Computed values

We ran PBEsol on a neutral Ga-on-In antisite (site 1 of 2) in In2Ga3Al3P8 (Pm) (32-atom cell, from the pure elements) and found that its defect formation enthalpy ΔHf is -0.42 eV.